Calculated properties

r2SCAN+rVV10 + harmonic transition-state theory on rescaled r2SCAN geometries and vibrations predicts that interstitial hydrogen diffusion in WC (tungsten carbide) (P-6m2, #187) (tunneling neglected, along the fastest direction [001]) (remark: not checked against measurements) has a log₁₀[D(100 °C)/(m² s⁻¹)] of -13.8, a log₁₀[D(400 °C)/(m² s⁻¹)] of -10.0, a log₁₀[D(800 °C)/(m² s⁻¹)] of -8.2, an apparent activation energy of the diffusion coefficient at 400 °C of 0.64 eV and a log10 D_0 (D_0 in m²/s, T = 400 °C) of -5.3.

transition-state theory on HSE06-D3(BJ)//r2SCAN+rVV10 predicts that the reaction O-H* + Ru(acac)3 → O-Ru(acac)2* + Hacac (Ru(acac)3 = tris(acetylacetonato)ruthenium) at a full inhibitor layer of acetic acid (bound by AcOH + OH* → C2H3O2* + H2O; 3.4 per nm²) on a-SiO2 slab with 4.1 surface OH per nm² (cell footprint 1.45 nm², gas pressure set to 10 Pa) (remark: not checked against measurements; an unconfirmed saddle; crowded by its periodic images; one patch of a glass that a learned potential made; the slab has a lower form; with estimated vibrations) has a log10 of the net turnover frequency in s⁻¹ at 150 °C, neglecting competing reactions of -21.8, a log10 of the net turnover frequency in s⁻¹ at 250 °C, neglecting competing reactions of -18.6 and a log10 of the net turnover frequency in s⁻¹ at 350 °C, neglecting competing reactions of -16.4.

r2SCAN-D4//ωB97X-D3(BJ) gives FSO3H → SO2(OH) + F (gas phase) (parent molecule: fluorosulfonic acid) (remark: not checked against measurements) a BDE(0 K) of 4.40 eV.

HSE06 on r2SCAN geometries predicts that an O atom (bonded to 3 Ga; 3.48 Å from the defect) at interstitial H (charge -1; as H on metal; nearest metals Ga at 1.5 Å, Ga at 2.9 Å, Ga at 2.9 Å, Ga at 3.0 Å and Ga at 3.3 Å) in Ga2O3 in the amorphous state (remark: such values missed their lab check; a learned potential made the glass; usually not the lowest form at this charge) has an oxygen-17 quadrupolar coupling C_Q of 4.38 MHz.

LDA on r2SCAN+rVV10 geometries gives a vacuum-separated HfO2 (-111) slab containing 5 cation layers and constructed from the monoclinic structure (space group P21/c) (2 F in place of one O, substitution density 1 per 44 Å² on each surface) (remark: not checked against measurements) a specific surface energy (mean of both faces, relative to the crystal and free HF and H2O at 0 K) of 0.5 J/m2, an E_rel w.r.t. bulk monoclinic P21/c, HF(g) and H2O(g) at 0 K of 123.2 meV per cation, a surface reaction energy for HF on the bare film, per O swapped for 2 F with H2O eliminated (negative if downhill) of -2.565 eV and an absolute electrostatic potential energy difference between the vacuum regions on either side of the slab of 0.00 eV.

PBE0-D3(BJ)//ωB97X-D3(BJ) predicts that the gas-phase electron-impact dissociative ionization e + HfCl4(C2H4) → HfCl4⁺ + C2H4 + 2e (remark: not checked against measurements) has a thermochemical threshold at 0 K of 11.44 eV.

DFT (r2SCAN) gives Te_{O} in monoclinic zirconium dioxide (P21/c, #14) (4-fold Zr-coordinated O site, mean distance 2.21 Å, total magnetic moment 0 μB for q = +4 and 1 μB for q = +3) (remark: it has rearranged away from the named sites; one charge is never the lowest (negative U); such barriers missed their lab check, and real ones can be far lower) an electron capture barrier from Marcus theory (initial charge state +4) of 0.07 eV.

LAK on r2SCAN geometries gives a Zn atom (bonded to 4 O; 2.58 Å from the defect) at interstitial H (charge +1; as a hydroxyl; nearest metals In at 2.3 Å, In at 2.6 Å, Zn at 2.6 Å, In at 2.6 Å and In at 2.8 Å) in a-In–Ga–Zn–O with cation ratio In:Ga:Zn = 4:1:1 (remark: such values missed their lab check; a learned potential made the glass) an electric quadrupole interaction constant C_Q(⁶⁷Zn) of -28.1 MHz.

B3LYP-D4/C-PCM gives the sixth transition state in the aqueous cleavage of the Si-N bond of Si(NH2)3-N(CH3)SiH3 (a cluster model of SiCN) by HF with H3O⁺ (3 further explicit waters, etchant at 1 mol/L, its parts already together, associative path; at this point: Si-N breaks) an internuclear distance of the scissile Si–N bond to the leaving group of 2.758 Å and a magnitude of the imaginary vibrational frequency of 80 1/cm.

LAK on r2SCAN geometries predicts that an O atom (bonded to 1 In, 1 Ga and 1 Zn; 2.88 Å from the defect) at an O vacancy (charge 0; the missing O was bonded to 1 In, 1 Ga and 2 Zn; nearest metals Zn at 1.7 Å, Ga at 1.8 Å, Zn at 2.3 Å, In at 2.4 Å and Zn at 2.9 Å) in amorphous phase of InGaZnO4 (3 K/ps quench) (remark: such values missed their lab check; a learned potential made the glass; the sign means little, as η is near 1) has an oxygen-17 quadrupolar coupling C_Q of 4.10 MHz.

rev-vdW-DF2 predicts that the OH/TiSi2(021) adsorption system (C49 phase, Si outermost layer, axes ordered a < c < b) has a Bader net charge Q_ads of -0.80 e, a change in work function due to adsorption of one adsorbate per 1.36 nm² of -0.21 eV and a top harmonic vibrational frequency of the adsorbed species of 3576 1/cm.

r2SCAN+rVV10 predicts that wurtzite Al0.67Sc0.33N with La on 12.5% of the cation sites (stress-free, one quasi-random Al26Sc16La6N48 cell) has an average Born effective charge of Al perpendicular to the c axis of 2.68 e, a mean BEC of Al along c of 2.72 e, an average Born effective charge of Sc perpendicular to the c axis of 3.08 e, a mean BEC of Sc along c of 3.37 e, an average Born effective charge of La perpendicular to the c axis of 3.79 e and a mean BEC of La along c of 3.88 e.